r2SCAN+rVV10 gives a La5Si2P2(001) slab (Cmce) (terminated by 2 La over Si) a tensile surface stress averaged over directions of 0.7 N/m. DFT (r2SCAN) gives the (01-12) surface of LaCr6S8 (R-3) (ending in half a plane of S over Cr) a tensile surface stress averaged over directions of 0.8 N/m. DFT (r2SCAN) predicts that the (010) surface of YAu (Cmcm) (ending in Y over Au) has a tensile surface stress averaged over directions of 1.0 N/m. DFT (r2SCAN) predicts that the (110) surface of Sc2FeRh5B2 (P4/mbm) (ending in half a plane of Fe over ScRh2) has a tensile surface stress averaged over directions of 2.3 N/m. DFT (r2SCAN) predicts that the (111) surface of YbSe2 (P4/nmm) (ending in Yb over Se) has a tensile surface stress averaged over directions of 0.7 N/m. DFT (r2SCAN) predicts that a CaCo2Si2(101) slab (I4/mmm) (terminated by Si over Co) has a tensile surface stress averaged over directions of -0.6 N/m. r2SCAN+rVV10 predicts that a CH3CoNa3O7P2(001) slab (P21/m) (terminated by 2 Na over O) has a tensile surface stress averaged over directions of 0.4 N/m. r2SCAN+rVV10 gives a BiTeSe(001) slab (C2/m) (terminated by BiTe over Se) a tensile surface stress averaged over directions of 0.8 N/m. DFT (r2SCAN) predicts that the (101) surface of Ba6ZnAl (I4/mmm) (ending in half a plane of Zn over Ba) has a tensile surface stress averaged over directions of 0.4 N/m. DFT (r2SCAN) predicts that a Mo5Al22(100) slab (Fdd2) (terminated by MoAl2 (out of MoAl5) over Al (out of MoAl2), Al (out of MoAl5), a half-occupied layer of Al, Al, Mo (out of MoAl), Al, Al (out of MoAl), a half-occupied layer of Al, MoAl4 (out of MoAl5), MoAl (out of MoAl2), 3 Al (out of MoAl5) and 2 Al) has a tensile surface stress averaged over directions of 3.5 N/m. DFT (r2SCAN) gives an ordered Hf0.8Zr0.2N(110) slab (I4/m) (terminated by a half-occupied layer of ZrN over HfN) a tensile surface stress averaged over directions of 2.1 N/m. DFT (r2SCAN) gives a Gd2ZnO4(311) slab (C2/m) (terminated by a half-occupied layer of Gd2ZnO over a half-occupied layer of O, a half-occupied layer of O, a half-occupied layer of Gd2ZnO and Gd2ZnO) a tensile surface stress averaged over directions of 0.9 N/m. DFT (r2SCAN) gives the (101) surface of YRh2Si2 (I4/mmm) (ending in half a plane of Y over Rh) a tensile surface stress averaged over directions of 0.4 N/m. DFT (r2SCAN) gives the (10-1) surface of ScZr5N6 (C2/m) (ending in ScZr5N6 over ScZr5N6) a tensile surface stress averaged over directions of 3.6 N/m. DFT (r2SCAN) gives a RbSO2F(11-1) slab (P21/m) (terminated by O over SF) a tensile surface stress averaged over directions of 0.2 N/m. DFT (r2SCAN) gives a Tm4Ni2InGe4(201) slab (C2/m) (terminated by Tm over Ge) a tensile surface stress averaged over directions of 1.3 N/m. DFT (r2SCAN) predicts that a Mn3Ni(10-10) slab (P63/mmc) (terminated by 2 Mn over MnNi) has a tensile surface stress averaged over directions of 0.2 N/m. DFT (r2SCAN) predicts that the (111) surface of SrRh2 (Fd-3m) (ending in half a plane of Rh over Sr) has a tensile surface stress averaged over directions of 1.9 N/m. r2SCAN+rVV10 gives the (011) surface of La3ZnO (Imma) (ending in half a plane of O over La) a tensile surface stress averaged over directions of 1.2 N/m. r2SCAN+U+rVV10 predicts that a CrF5(010) slab (Pbcm) (terminated by 2 F over F and Cr) has a tensile surface stress averaged over directions of 0.1 N/m. r2SCAN+rVV10 predicts that the (31-2) surface of Sc5Se8 (C2/m) (ending in Se over Se and Sc) has a tensile surface stress averaged over directions of 0.3 N/m. DFT (r2SCAN) gives a LaNiSn2(001) slab (Cmcm) (terminated by LaNiSn2 over LaNiSn2) a tensile surface stress averaged over directions of 2.1 N/m. r2SCAN+rVV10 gives an ordered InAs0.5P0.5(112) slab (P-4m2) (terminated by In2AsP over In2AsP) a tensile surface stress averaged over directions of 0.5 N/m. DFT (r2SCAN) gives the (100) surface of HfNi5 (F-43m) (ending in half a plane of Ni over 2 Ni) a tensile surface stress averaged over directions of 1.5 N/m. DFT (r2SCAN) predicts that a rhombohedral CuTi2S4(0001) slab (terminated by a half-occupied layer of Ti over Cu and 3 S) has a tensile surface stress averaged over directions of -1.0 N/m. r2SCAN+rVV10 predicts that a La3BiAsO(100) slab (P21/m) (terminated by La over As) has a tensile surface stress averaged over directions of -0.2 N/m. DFT (r2SCAN) predicts that a V4Zn5(110) slab (I4/mmm) (terminated by a half-occupied layer of Zn over V2Zn) has a tensile surface stress averaged over directions of 1.4 N/m. DFT (r2SCAN) predicts that a PdSeO4(11-1) slab (C2/c) (terminated by O (out of SeO2) over SeO (out of SeO2) and O) has a tensile surface stress averaged over directions of -0.3 N/m. r2SCAN+rVV10 gives a Sb2Te2S(01-111) slab (R-3m) (terminated by Te over Sb) a tensile surface stress averaged over directions of 0.0 N/m. DFT (r2SCAN) gives a Ni2Co3O8(110) slab (C2/m) (terminated by O over O and Ni) a tensile surface stress averaged over directions of 0.8 N/m. DFT (r2SCAN) predicts that a Eu3NbO6(10-1) slab (P21/c) (terminated by O over O and O) has a tensile surface stress averaged over directions of 3.1 N/m. DFT (r2SCAN) gives a La5V3O7S6(011) slab (Pmmn) (terminated by S over O (out of OS), V (out of VO), a half-occupied layer of La, O (out of VO), LaOS, S (out of OS) and O) a tensile surface stress averaged over directions of -0.3 N/m.